BiSb3S3Te3 (Imm2) | HSE06 | near-Fermi-level density of states (DOS, window half-width ≈ 0.2 eV): 0.423 states/eV per atom
Au2Al (P63/mmc) | HSE06 | near-Fermi-level density of states (DOS, window half-width ≈ 0.2 eV): 0.179 states/eV per atom
YGa2Sb (P4/mmm) | r2SCAN | near-Fermi-level density of states (DOS, window half-width ≈ 0.2 eV): 0.308 states/eV per atom
Nb5MoCo4 (P4/mmm) | PBEsol | near-Fermi-level density of states (DOS, window half-width ≈ 0.2 eV): 1.119 states/eV per atom
Ni6NAsBi2 (Fm-3m) | vdW-DF-C09 | near-Fermi-level density of states (DOS, window half-width ≈ 0.2 eV): 0.474 states/eV per atom
Lu2BiO2 (I4/mmm), pressure: 4 GPa | r2SCAN | near-Fermi-level density of states (DOS, window half-width ≈ 0.2 eV): 0.106 states/eV per atom
Cu8SnGe (P422), +1% uniaxial strain along [110], other dimensions held | mBEEF | near-Fermi-level density of states (DOS, window half-width ≈ 0.2 eV): 0.249 states/eV per atom
MnPt7 (Cmmm) | PBEsol | near-Fermi-level density of states (DOS, window half-width ≈ 0.2 eV): 1.219 states/eV per atom | spin polarisation in the vicinity of the Fermi level: 21.74 % | largest atomic spin magnetic moment: 3.619 Bohr magnetons | MCA energy (positive for easy-axis anisotropy): 0.080 meV/atom | magnetocrystalline anisotropy energy density (positive for an easy axis): 0.867 MJ/m³
SrPt2B2 (Fddd) | PBEsol | near-Fermi-level density of states (DOS, window half-width ≈ 0.2 eV): 0.434 states/eV per atom
Zr2Al3 (Fdd2), -3% biaxial strain in the (001) plane | LDA | near-Fermi-level density of states (DOS, window half-width ≈ 0.2 eV): 0.564 states/eV per atom
ordered HgSnS0.5Te1.5 (Pmmm) | LDA (VWN) | near-Fermi-level density of states (DOS, window half-width ≈ 0.2 eV): 0.396 states/eV per atom
CaPt2Al (P4/mmm) | MS-PBEl | near-Fermi-level density of states (DOS, window half-width ≈ 0.2 eV): 0.393 states/eV per atom
Pt7Al3 (C2/m) | MS-B86bl | near-Fermi-level density of states (DOS, window half-width ≈ 0.2 eV): 0.465 states/eV per atom
PrNiSi (P4/nmm) | r2SCAN | near-Fermi-level density of states (DOS, window half-width ≈ 0.2 eV): 1.366 states/eV per atom | spin polarisation in the vicinity of the Fermi level: 60.76 % | largest atomic spin magnetic moment: 2.029 Bohr magnetons
RhCu3Al3 (R3m) | vdW-DF2 | near-Fermi-level density of states (DOS, window half-width ≈ 0.2 eV): 0.440 states/eV per atom
Ag5Cu3 (Amm2), +1.6% uniaxial strain parallel to [010] | r2SCAN-L | near-Fermi-level density of states (DOS, window half-width ≈ 0.2 eV): 0.267 states/eV per atom
Mn3Co2PtNi2 (Fmmm) | LDA (remark: doubtful: the run may have ended in a false, metastable or unconverged electronic or spin state) | near-Fermi-level density of states (DOS, window half-width ≈ 0.2 eV): 1.453 states/eV per atom | spin polarisation in the vicinity of the Fermi level: 42.02 % | largest atomic spin magnetic moment: 2.249 Bohr magnetons
Ga2GeN (P6_3/mmc), pressure: 12 GPa | LDA | near-Fermi-level density of states (DOS, window half-width ≈ 0.2 eV): 0.317 states/eV per atom
ZrCuGe (I4/mmm) | HSE06 | near-Fermi-level density of states (DOS, window half-width ≈ 0.2 eV): 0.222 states/eV per atom
Zn2GeAs3 (Cm), at the lattice parameters of Zn2SnAs3 | r2SCAN | near-Fermi-level density of states (DOS, window half-width ≈ 0.2 eV): 0.454 states/eV per atom
MgTaPt2 (Fm-3m) | AM05 | near-Fermi-level density of states (DOS, window half-width ≈ 0.2 eV): 0.709 states/eV per atom | mean Fermi speed: 4.852 10⁵ m/s
PbZn4S5 (I4/mmm) | vdW-DF | near-Fermi-level density of states (DOS, window half-width ≈ 0.2 eV): 0.093 states/eV per atom
Cu2Al3 (P-3m1) | r2SCAN | near-Fermi-level density of states (DOS, window half-width ≈ 0.2 eV): 0.216 states/eV per atom
Ca2LaInSi (I4mm), -1.5% biaxial strain in the (001) plane | rVV10 | near-Fermi-level density of states (DOS, window half-width ≈ 0.2 eV): 1.008 states/eV per atom | strain energy: 3.080 meV/atom | half-trace of the in-plane stress tensor (compression negative): -1.142 GPa
TiMo4Ge3 (I4/mmm), at the lattice parameters of TiRu4Ge3 | HSE06 | near-Fermi-level density of states (DOS, window half-width ≈ 0.2 eV): 0.604 states/eV per atom | Hill shear modulus: 86.81 GPa | Young's modulus (Voigt–Reuss–Hill average): 238.7 GPa | c11: 513.0 GPa | c12: 136.3 GPa | c13: 297.0 GPa
Pb2MoO4 (I4/mmm) | r2SCAN | near-Fermi-level density of states (DOS, window half-width ≈ 0.2 eV): 0.352 states/eV per atom
AgCo4Ni3 (P3m1) | PBEsol | near-Fermi-level density of states (DOS, window half-width ≈ 0.2 eV): 1.050 states/eV per atom | spin polarisation in the vicinity of the Fermi level: -67.24 % | largest atomic spin magnetic moment: 1.723 Bohr magnetons
V2Ru (P-3m1) | HSEsol | near-Fermi-level density of states (DOS, window half-width ≈ 0.2 eV): 0.464 states/eV per atom | mean Fermi speed: 6.194 10⁵ m/s
Cu3AsS2Se2 (Fmm2), +2.4% biaxial strain parallel to (100), zero out-of-plane strain | r2SCAN | near-Fermi-level density of states (DOS, window half-width ≈ 0.2 eV): 0.240 states/eV per atom | half-trace of the in-plane stress tensor (compression negative): 3.780 GPa
CrWTiHf2N5 (Imm2) | BEEF-vdW | near-Fermi-level density of states (DOS, window half-width ≈ 0.2 eV): 0.401 states/eV per atom | spin polarisation in the vicinity of the Fermi level: -10.89 % | largest atomic spin magnetic moment: 2.126 Bohr magnetons
V3MoC4 (I4/mmm) | PBEsol | near-Fermi-level density of states (DOS, window half-width ≈ 0.2 eV): 0.546 states/eV per atom | Hill shear modulus: 222.2 GPa | Young's modulus (Voigt–Reuss–Hill average): 546.5 GPa | c11: 720.4 GPa | c12: 145.1 GPa | c13: 145.9 GPa
ZrPd5Ga (P4/mmm), -1% uniaxial strain parallel to [001] | rMS-RPBEl | near-Fermi-level density of states (DOS, window half-width ≈ 0.2 eV): 0.176 states/eV per atom